Experimentally, Fe3O4 (Fd-3m) has an ordered moment of 3.82 μB (for Fe, A site, polarized neutron diffraction). According to DFT-PBEsol, Fe3O4 (Amm2) (remark: doubtful: it relaxed to a cell whose proportions differ from the given one's by over 8%) has a D(E) averaged from about 0.4 eV below to about 0.4 eV above E_F of 0.544 states/eV per atom and a maximum site-projected spin moment of 3.473 Bohr magnetons.
At the PBEsol+DMFT level, D03 Fe3Ga (Fm-3m) shows a maximum PM-phase persistent d-shell moment of 2.352 Bohr magnetons and a maximum equal-time d-shell moment of 2.631 Bohr magnetons.